Compound & System & Functional & Remark & XPS binding-energy shift of Pt 4f referenced to the average line in the electrode's interior [eV] & ΔE$_B$(Pt 4f, initial state) relative to the electrode interior mean [eV] & Final-state contribution to the Pt 4f core-level shift relative to the mean line inside the electrode [eV] \\
\hline
HfO$_2$ (amorphous) between the (111) faces of two platinum electrodes & Pt atom (bonded to 1 O at 2.10 Å and 8 Pt at 2.70 to 2.98 Å; in the electrode's outer plane) in a stack & PBEsol ΔSCF on r2SCAN geometries & atoms' shifts narrowly missed their lab check; one small model of the interface; the stack has a lower, rebuilt form & 0.12 & 0.00 & 0.12 \\